According to ωB97M-V//r2SCAN+rVV10, the reaction La(NH2)* + 2 Cl* → La vacancy + LaCl2(NH2)(g) at a top La atom (originally bonded to 8 Cl) on LaCl3(10-10) (1.96 nm² cell) (remark: not checked against measurements) has an E_des of the etch product of 5.53 eV. At the r2SCAN+rVV10 + harmonic transition-state theory on rescaled r2SCAN geometries and vibrations level, Br migration by the interstitial mechanism in Ta2N (P-31m) (in the slowest direction, along [001]) (remark: not checked against measurements; the lowest interstitial has a host atom off its site, which may take a high barrier to reach; in the undisturbed crystal it would dissolve less, bind to vacancies more strongly and perhaps move faster; the small cell strains the interstitial, raising its energy; the small cell strains the saddle, raising its energy; most of the impurity would be trapped at vacancies, so a measured diffusivity would be lower; reaching this path from the most stable site may cost more) shows a log₁₀[D(100 °C)/(m² s⁻¹)] of -38.6, a log₁₀[D(400 °C)/(m² s⁻¹)] of -24.5, a log₁₀[D(800 °C)/(m² s⁻¹)] of -18.0, a diffusion activation energy Q (from the slope of the Arrhenius plot at 400 °C) of 2.34 eV and a log₁₀[D₀/(m² s⁻¹)] at 400 °C of -7.0. According to HISS, an O vacancy near the interface of SiO2 on Si3N4 (model 2) (at a depth of 4.2 Å in amorphous SiO2 from interface 1, 2-fold coordinated by Si) (remark: one site in one model; shallow levels aren't counted) has an only stable charge state within the gap of amorphous Si3N4 of 0.00 e. According to RPBE//rev-vdW-DF2, MeCp-precovered Rh(211) (1.7 ligands/nm²) with adsorbed HCOOH (slab area 1.78 × 10⁻¹⁴ cm² per cell) (remark: the same calculation in rev-vdW-DF2 missed its lab check on clean surfaces; the layer has a lower arrangement that the search missed; the clean surface's cell may differ in width) has a change in adsorption energy relative to the clean surface (positive = weaker binding) of 0.11 eV.